With r²SCAN, we obtain for a Ga atom (bonded to 4 O; 3.78 Å from the defect) at an O vacancy holding one H (charge -1; as H on metal; the missing O was bonded to 1 In and 2 Ga; nearest metals In at 1.8 Å, Ga at 2.0 Å, Ga at 2.2 Å, Ga at 3.3 Å and Ga at 3.5 Å) in In-Ga-O in the amorphous phase (In:Ga at. ratio 1:5) (remark: such values missed their lab check; a learned potential made the glass; metals trap two of the electrons, and in HSE06 such forms are almost never as stable as charge +1) a quadrupole coupling C_Q of ⁷¹Ga of 22.5 MHz and a field-gradient asymmetry η of 0.77.

With HSE06 on r2SCAN geometries, we obtain for a Ga atom (bonded to 4 O; 3.31 Å from the defect) at an O vacancy holding one H (charge +1; as H on metal; the missing O was bonded to 3 Ga; nearest metals Ga at 1.7 Å, Ga at 2.1 Å, Ga at 2.3 Å, Ga at 3.3 Å and Ga at 3.3 Å) in amorphous Ga₂O₃ (a-Ga₂O₃) (remark: such values missed their lab check; a learned potential made the glass) a quadrupole coupling C_Q of ⁷¹Ga of -17.0 MHz.

With r²SCAN, we obtain for a Ga atom (bonded to 4 O; 3.90 Å from the defect) at an O vacancy (charge 0; the missing O was bonded to 2 Ga and 1 Zn; nearest metals Ga at 1.4 Å, Zn at 1.7 Å, Ga at 1.8 Å, Zn at 3.3 Å and Ga at 3.5 Å) in Ga-Zn-O in the amorphous phase (Ga:Zn at. ratio 2:1) (remark: such values missed their lab check; a learned potential made the glass) a quadrupole coupling C_Q of ⁷¹Ga of -17.2 MHz and a field-gradient asymmetry η of 0.46.

With LAK on r2SCAN geometries, we obtain for a Ga atom (bonded to 5 O; 3.68 Å from the defect) at an O vacancy (charge +2; the missing O was bonded to 3 Ga; nearest metals Ga at 2.1 Å, Ga at 2.4 Å, Ga at 2.5 Å, In at 3.2 Å and Ga at 3.3 Å) in In-Ga-O in the amorphous phase (In:Ga at. ratio 1:2) (remark: such values missed their lab check; a learned potential made the glass) a quadrupole coupling C_Q of ⁷¹Ga of -19.1 MHz.

With HSE06 on r2SCAN geometries, we obtain for a Ga atom (with a share of the trapped electrons; neighbours O at 1.88, 1.95, 2.03 and 2.09 Å; nearest metal Ga at 2.41 Å; 2.56 Å from the defect) at interstitial H (charge -1; as a hydroxyl; nearest metals Ga at 2.4 Å, Ga at 2.6 Å, Ga at 2.7 Å, Zn at 3.0 Å and Ga at 3.2 Å) in Ga-Zn-O in the amorphous phase (Ga:Zn at. ratio 5:1) (remark: such values missed their lab check; a learned potential made the glass; metals trap two of the electrons) a quadrupole coupling C_Q of ⁷¹Ga of -33.6 MHz and a field-gradient asymmetry η of 0.18.

With LAK on r2SCAN geometries, we obtain for a Ga atom (bonded to 5 O at 1.85 to 1.98 Å) in amorphous In-Ga-Zn oxide (In:Ga:Zn = 1:4:1) (defect-free, quenched sample 3) (remark: such values missed their lab check; a learned potential made the glass) a quadrupole coupling C_Q of ⁷¹Ga of 18.2 MHz.